According to r2SCAN+rVV10, the reaction Sc* + 3 F* + 3 Hacnac(g) → Sc vacancy + Sc(acnac)3(g) + 3 HF(g) (acnac = 4-iminopent-2-en-2-olate) at a top Sc atom (originally bonded to 5 F) on 5-fold site on the ScF3(100) surface (surface unit cell of 1.62 nm²) (remark: this method missed its lab check on which materials etch; includes a rearrangement of the surface; the vacancy's form may be peculiar to r2SCAN+rVV10) has an energy change of the overall reaction per etched atom of 5.07 eV.
According to DFT-PBEsol, wurtzite GaN with Li on 12.5% of the cation sites and Zr on 25% of the cation sites (stress-free, one quasi-random Ga30Zr12Li6N48 cell, lowest unconstrained path found for polarization reversal in 48 formula units) (remark: not checked against measurements) has a polarization switching barrier of 60.9 meV per formula unit.
According to RPBE//rev-vdW-DF2, CH3C* decomposition to CH3* + C* on Ni/Si-terminated NiSi (010) (axes ordered b < a < c) (remark: the barrier may be too low, as DFT didn't follow the whole path) has a barrier height from the adsorbed reactant to the transition state of 1.44 eV.
According to r2SCAN+rVV10, an O vacancy near the interface of SiO2 on Si(001) (model 3) (2.0 Å into the amorphous SiO2 from interface 1, total charge 0, reaction: Si-Si + H2O → Si-OH + H-Si) (remark: one path at one site in one model; not checked against measurements) has a barrier for the forward reaction of 1.04 eV, a reverse reaction barrier of 2.16 eV and a reaction energy, ΔE of -1.12 eV.
According to DFT-PBEsol, the band of the C-H stretch of CH3 bonded to two Mo and Pt (the 3rd highest in wavenumber of 3 such; one mode per cell) at the reacting site after the step Pt(MeCp)Me3 → Pt(MeCp)Me2* + Me* on clean Mo(110) (1.1 nm² supercell) (remark: not checked against measurements; other bonds also changed, which the equation doesn't show; the product may have lower forms) has an absolute IR intensity A per cell (E-field perpendicular to the surface) of 0.0 km/mol.
According to DFT-r2SCAN, an O atom (bonded to 4 Zn; 3.71 Å from the defect) at an O vacancy holding two H (charge +2; as one H on metal and a hydroxyl; the missing O was bonded to 2 In and 1 Zn; nearest metals Zn at 1.9 Å, In at 2.0 Å, In at 2.0 Å, In at 3.2 Å and Zn at 3.9 Å) in a-In-Zn-O (cation ratio In:Zn = 1:2) (remark: not checked against measurements; a learned potential made the glass; without the cell's charged background, about 0.2 eV higher per unit of positive charge; with the core hole its sign may differ) has an initial-state oxygen 1s core-electron binding energy minus its mean value in the film without defects of 0.14 eV and an initial-state ΔBE(O 1s) vs. the same atom without the defect of 0.04 eV.
According to r2SCAN+rVV10, the reaction Ge-Se + NH3 → Ge-NH2 + H-Se of one molecule with one Ge-Se bond in amorphous phase of GeSe2 (at one typical 2.38 Å bond of the attacked GeSe4 unit, leaving Se shared by 2 Ge with a bond angle of 80°, product-state values) (remark: a learned potential made the glass) has a separation between the Ge under attack and the departing Se of 3.35 angstrom, an internuclear distance r between the attacked germanium and the nitrogen of the attacking molecule of 1.85 angstrom, a distance of the transferred hydrogen atom from the molecule's nitrogen atom of 4.34 angstrom and a d(Se_leaving–H_transferred) of 1.49 angstrom.
At the DFT-r2SCAN level, a substitutional selenium dopant adjacent to a nickel interstitial in diamond cubic silicon (most stable configuration of each charge state) shows a relaxation volume in charge state +1 with the Fermi level at the valence band maximum of 10.3 Å^3, a relaxation volume of the defect with charge +1, electron chemical potential at the CBM of 7.4 Å^3, a biaxial strain coefficient of the defect formation energy ((001) plane, tensile positive), lowest value over all orientations, charge state +1, Fermi energy at the valence-band edge of -102 meV/%, a largest (most positive) strain derivative of the formation energy among defect orientations, (001) biaxial tension, charge state +1, Fermi level at the valence band maximum of -32 meV/%, a lowest slope of formation energy vs. tensile strain among defect orientations, uniaxial stress along [110], charge +1, Fermi level at the valence band maximum of -53 meV/% and an upper limit over orientations of the formation energy vs. tensile strain slope, uniaxial stress along [110], charge +1, Fermi energy at the valence band edge of 1 meV/%.